IrPdGe2 in Pmn21 was studied in HSE06, where its formation energy equals -0.6 eV per atom.
The (010) surface of CdZn3S4 in Pmn21 (13.4 Å film) was studied in r²SCAN, where its surface energy equals 0.6 J/m².
Within AM05, the (010) facet of NiCoGe2 in Pmn21 (d_slab = 15.9 Å) is found to have a work function of 4.4 eV.
Within rVV10, Sn2CaBr6 in C2/m is found to have a volume of 34 Å³ per atom.
Within MACE-MPA-0 (machine-learned potential), double perovskite Ba2NaO6I is found to have a volume of 15 Å³ per atom.
Within HSE06, the (010) surface of YSeO3F in P21/m (10.5 Å film) is found to have a computed band gap of 5.4 eV.
SrCuInSe3 in Cmcm was studied in PET-OMat-S (machine-learned potential), where its bulk modulus equals 44 GPa.
Within HSE06, the (110) facet of CuZr4Sc in P4/mmm (d_slab = 6.7 Å) (remark: doubtful: it includes the strain energy of another functional's geometry) is found to have a surface energy of 1.6 J/m².
Within PBEsol, a Ga-for-Al substitution (Ga(Al)) (site 2 of 3) in Al5Co in P-3m1 (1 out of 20) is found to have a substitution energy of 0.2 eV.
Within HSE12, a neutral Sn-site vacancy (V(Sn)) in Sn2Zr6O in P4/mnc (36 atoms per supercell) is found to have a density of states within about 0.4 eV of the Fermi level of 0.511 states/eV per atom.
The (10-10) facet of WNiP2 in P63/mmc (d_slab = 11.5 Å) was studied in r²SCAN, where its density of states within about 0.2 eV of the Fermi level equals 0.416 states/eV per atom.
A neutral Cu vacancy in Rh3Cu in C2/m (32-atom cell) was studied in PBEsol, where its density of states within about 0.4 eV of the Fermi level equals 1.473 states/eV per atom.
The (010) surface of Pb4SnSe4Te in Cm (8.7 Å film) was studied in HSE06, where its electron affinity equals 3.4 eV.
Within PBEsol, Zn5NiTi2 in I4/mmm is found to have a lowest optical phonon at the zone centre (negative if imaginary) of 123.6 cm⁻¹.
Within HSE06, the (100) facet of Ru2SrGeAs in I4mm (d_slab = 4.2 Å) (remark: doubtful: it includes the strain energy of another functional's geometry) is found to have a surface energy of 1.6 J/m².
A Sc-for-Zr substitution (Sc(Zr)) (14-fold site) in Zr3GeN in Cmcm (1 out of 18) was studied in PBEsol, where its substitution energy equals 0.2 eV.
Ni2Ag2In5Bi in P3m1 was studied in HSE06 (remark: doubtful: it includes the strain energy of another functional's geometry), where its formation energy equals 0.0 eV per atom.
Within LDA, a 2D sheet of InYSe3 in P3m1 (2L) is found to have a computed band gap of 0.0 eV.
Within HISS, the (0001) surface of MgNiO3 in R-3 (18.0 Å film) (remark: doubtful: the cell may not be fully relaxed) is found to have an electron affinity of 6.0 eV.
Within PET-OMat-S+D3(BJ) (machine-learned potential), the (100) facet of SnCdNaKS4 in I-4 (d_slab = 17.4 Å) is found to have a surface energy of 0.4 J/m².
Within vdW-DF-cx, a Ba-for-Cs substitution (Ba(Cs)) in MoCs2Cl4Br2 in I4/mmm (1 out of 8) is found to have a net spin moment of the cell of 9 μB and a largest spin moment on one atom of 1.800 μB.
V substituting for Ti in Cs2TiF6 in Fm-3m (1 in 4) was studied in PBEsol (remark: doubtful: the run may have ended in a false, metastable or unconverged electronic or spin state), where its substitution energy equals 3.0 eV.
The (0001) facet of Zn4CuAu2 in R-3m (d_slab = 6.8 Å) was studied in HSEsol (remark: doubtful), where its density of states within about 0.2 eV of the Fermi level equals 0.217 states/eV per atom.
A neutral La-site vacancy (V(La)) (next to 2 Po and 4 Te) in La4PoTe3 in Pm-3m (32 atoms per supercell) was studied in LDA+SOC, where its density of states within about 0.4 eV of the Fermi level equals 0.740 states/eV per atom.